First-principles data

A freestanding 1.32 nm thick membrane with (111) surface orientation, made of Rh (metallic rhodium) (space group Fm3̄m) (6 atomic layers, 300 K, current along [10-1]) was studied in RPBE on rescaled r2SCAN geometries (remark: not checked against measurements; functionals differ widely on its moments), where its ballistic conductance per unit width equals 31.4 G₀/nm, its conductance per unit cross-section in the ballistic limit equals 1.82 ×10¹⁵ S/m², its ballistic conductance per unit area relative to bulk equals 0.807 and its relative conductivity σ/σ_bulk (constant-τ approximation, same τ for both) equals 0.631.